Simulation summary

When TaGeBi (P4/nmm) is calculated with GGA-PBEsol, the average volume per atom is 20 Å^3/atom.